Calculated properties

short-circuited RhAl(001)/wz-Zn₀.₆₇Mg₀.₃₃O(0001)/RhAl(001) heterostructure with each electrode terminated by its Al plane, 8-cation-plane film, minority cations ordered in zigzag chains, CsCl-prototype RhAl strained to the film's in-plane lattice, single domain; r2SCAN+rVV10 (remark: not checked against measurements); average out-of-plane polar displacement of cations relative to anions in the bulk: 0.61 Å
short-circuited CoSi₂/o-Hf₀.₅Zr₀.₅O₂/CoSi₂ heterostructure (polar Pca2_1 phase, Si-terminated electrodes, all layers (001)-oriented), 8 cation planes thick, ordered alloy, fluorite-type CoSi2 strained to fit the film, abrupt single-domain model, polarization counted from cubic fluorite, with 1/2 O removed for each outermost cation at its top interface, polarized toward the top interface; r2SCAN+rVV10 (remark: not checked against measurements); average out-of-plane polar displacement of cations relative to anions in the bulk: 0.29 Å